Simulation summary

compound  symmetry  method  result
Y6GeAs2Se3  C2/m  DFT (r2SCAN)  ⟨V_Bader⟩(Y) 15.9 Å³; ⟨V_Bader⟩(Ge) 34.0 Å³; ⟨V_Bader⟩(As) 33.3 Å³; ⟨V_Bader⟩(Se) 32.9 Å³
InTi4  Immm, No. 71  DFT (r2SCAN)  ⟨V_Bader⟩(Ti) 16.2 Å³; ⟨V_Bader⟩(In) 26.4 Å³
Zr4AlGe  P4/mcc  DFT (r2SCAN)  ⟨V_Bader⟩(Zr) 19.4 Å³; ⟨V_Bader⟩(Al) 22.5 Å³; ⟨V_Bader⟩(Ge) 22.8 Å³
Mn4ScSi2  P42/mnm, No. 136  DFT (r2SCAN)  ⟨V_Bader⟩(Sc) 11.4 Å³; ⟨V_Bader⟩(Mn) 13.1 Å³; ⟨V_Bader⟩(Si) 19.2 Å³
Sr2Y2Bi2P  I4/mmm  r²SCAN+rVV10  ⟨V_Bader⟩(Sr) 23.8 Å³; ⟨V_Bader⟩(Y) 17.5 Å³; ⟨V_Bader⟩(Bi) 61.0 Å³; ⟨V_Bader⟩(P) 30.3 Å³
Cl9Cr2LiTl3  P-3m1, No. 164  r²SCAN+U  ⟨V_Bader⟩(Li) 3.6 Å³; ⟨V_Bader⟩(Tl) 30.0 Å³; ⟨V_Bader⟩(Cr) 10.0 Å³; ⟨V_Bader⟩(Cl) 27.3 Å³
NiTe4V  C2/m, No. 12  r²SCAN+rVV10  ⟨V_Bader⟩(Ni) 12.4 Å³; ⟨V_Bader⟩(V) 11.6 Å³; ⟨V_Bader⟩(Te) 31.5 Å³
InGa2NpI6  R3  r²SCAN+U  ⟨V_Bader⟩(In) 33.6 Å³; ⟨V_Bader⟩(Ga) 25.5 Å³; ⟨V_Bader⟩(Np) 24.0 Å³; ⟨V_Bader⟩(I) 53.0 Å³
C18H10Br2N2O2S  C2/c, No. 15  r²SCAN+rVV10  ⟨V_Bader⟩(C) 10.1 Å³; ⟨V_Bader⟩(H) 6.3 Å³; ⟨V_Bader⟩(O) 16.3 Å³; ⟨V_Bader⟩(N) 16.6 Å³; ⟨V_Bader⟩(S) 6.9 Å³; ⟨V_Bader⟩(Br) 35.5 Å³
CaTa2F11  Ibam  DFT (r2SCAN)  ⟨V_Bader⟩(Ca) 11.4 Å³; ⟨V_Bader⟩(Ta) 9.6 Å³; ⟨V_Bader⟩(F) 14.3 Å³
AsLiMoO6  P21, No. 4  DFT (r2SCAN)  ⟨V_Bader⟩(Li) 3.3 Å³; ⟨V_Bader⟩(Mo) 9.0 Å³; ⟨V_Bader⟩(As) 7.5 Å³; ⟨V_Bader⟩(O) 15.6 Å³
AgMg11Sr  C2/m, No. 12  DFT (r2SCAN)  ⟨V_Bader⟩(Sr) 22.7 Å³; ⟨V_Bader⟩(Mg) 17.3 Å³; ⟨V_Bader⟩(Ag) 63.8 Å³
Mo3NaO10Rb  Pnma, No. 62  DFT (r2SCAN)  ⟨V_Bader⟩(Rb) 27.7 Å³; ⟨V_Bader⟩(Na) 8.4 Å³; ⟨V_Bader⟩(Mo) 9.2 Å³; ⟨V_Bader⟩(O) 15.9 Å³
ordered MoAs1.5P0.5  Cm, No. 8  DFT (r2SCAN)  ⟨V_Bader⟩(Mo) 13.9 Å³; ⟨V_Bader⟩(As) 17.8 Å³; ⟨V_Bader⟩(P) 16.8 Å³
YTi2Pd8  C2/m  DFT (r2SCAN)  ⟨V_Bader⟩(Y) 13.4 Å³; ⟨V_Bader⟩(Ti) 9.5 Å³; ⟨V_Bader⟩(Pd) 17.9 Å³
FeIn2S4  I-42m, No. 121  r²SCAN+rVV10  ⟨V_Bader⟩(Fe) 13.2 Å³; ⟨V_Bader⟩(In) 18.8 Å³; ⟨V_Bader⟩(S) 29.4 Å³
AgTeTl  Pnma, No. 62  r²SCAN+rVV10  ⟨V_Bader⟩(Tl) 28.8 Å³; ⟨V_Bader⟩(Ag) 21.2 Å³; ⟨V_Bader⟩(Te) 33.0 Å³
BiTaTe2  P1, No. 1  r²SCAN+rVV10  ⟨V_Bader⟩(Bi) 36.0 Å³; ⟨V_Bader⟩(Ta) 15.9 Å³; ⟨V_Bader⟩(Te) 31.9 Å³
Ta3Sb  P4/mmm  DFT (r2SCAN)  ⟨V_Bader⟩(Ta) 17.5 Å³; ⟨V_Bader⟩(Sb) 22.4 Å³
Al16Hf6Pd7  Fm-3m, No. 225  DFT (r2SCAN)  ⟨V_Bader⟩(Hf) 16.7 Å³; ⟨V_Bader⟩(Pd) 29.9 Å³; ⟨V_Bader⟩(Al) 9.8 Å³
Th2H2TeS2  R-3m  r²SCAN+rVV10  ⟨V_Bader⟩(Th) 20.5 Å³; ⟨V_Bader⟩(H) 7.5 Å³; ⟨V_Bader⟩(Te) 34.2 Å³; ⟨V_Bader⟩(S) 30.7 Å³
K2MgSe4Zr  P2/m, No. 10  r²SCAN+rVV10  ⟨V_Bader⟩(K) 20.8 Å³; ⟨V_Bader⟩(Mg) 6.2 Å³; ⟨V_Bader⟩(Zr) 13.7 Å³; ⟨V_Bader⟩(Se) 36.3 Å³
Na2Co(H2P2O7)2·4H2O  P21/m, No. 11  r²SCAN+U+rVV10  ⟨V_Bader⟩(Na) 8.6 Å³; ⟨V_Bader⟩(Co) 9.2 Å³; ⟨V_Bader⟩(H) 1.7 Å³; ⟨V_Bader⟩(P) 2.9 Å³; ⟨V_Bader⟩(O) 17.1 Å³
C12H10BiCl3N2  P-1, No. 2  r²SCAN+rVV10  ⟨V_Bader⟩(N) 14.5 Å³; ⟨V_Bader⟩(H) 6.0 Å³; ⟨V_Bader⟩(C) 10.6 Å³; ⟨V_Bader⟩(Bi) 20.5 Å³; ⟨V_Bader⟩(Cl) 32.9 Å³
AgAu7Ga2  I4/mmm, No. 139  DFT (r2SCAN)  ⟨V_Bader⟩(Ag) 15.5 Å³; ⟨V_Bader⟩(Au) 20.5 Å³; ⟨V_Bader⟩(Ga) 11.5 Å³
GdRuC2  Cmcm  DFT (r2SCAN)  ⟨V_Bader⟩(Gd) 15.8 Å³; ⟨V_Bader⟩(Ru) 16.4 Å³; ⟨V_Bader⟩(C) 10.3 Å³
Cu6La4MnS10  P-1, No. 2  DFT (r2SCAN)  ⟨V_Bader⟩(La) 20.3 Å³; ⟨V_Bader⟩(Cu) 12.7 Å³; ⟨V_Bader⟩(Mn) 11.9 Å³; ⟨V_Bader⟩(S) 23.7 Å³
Cr4VW3  P4/mmm, No. 123  DFT (r2SCAN)  ⟨V_Bader⟩(V) 11.2 Å³; ⟨V_Bader⟩(W) 16.8 Å³; ⟨V_Bader⟩(Cr) 11.5 Å³
BiBrCsF3  C2/m, No. 12  DFT (r2SCAN)  ⟨V_Bader⟩(Cs) 36.0 Å³; ⟨V_Bader⟩(Bi) 20.4 Å³; ⟨V_Bader⟩(Br) 42.0 Å³; ⟨V_Bader⟩(F) 15.8 Å³
Ga4LaRh2Sr  Amm2, No. 38  DFT (r2SCAN)  ⟨V_Bader⟩(Sr) 18.5 Å³; ⟨V_Bader⟩(La) 23.3 Å³; ⟨V_Bader⟩(Rh) 22.0 Å³; ⟨V_Bader⟩(Ga) 19.6 Å³
C10H16Cl2N2O4  P21/c, No. 14  r²SCAN+rVV10  ⟨V_Bader⟩(C) 8.5 Å³; ⟨V_Bader⟩(H) 5.3 Å³; ⟨V_Bader⟩(O) 16.7 Å³; ⟨V_Bader⟩(N) 10.9 Å³; ⟨V_Bader⟩(Cl) 30.3 Å³
Ag2In3Sn4  C2/m, No. 12  DFT (r2SCAN)  ⟨V_Bader⟩(Ag) 20.6 Å³; ⟨V_Bader⟩(In) 25.1 Å³; ⟨V_Bader⟩(Sn) 27.7 Å³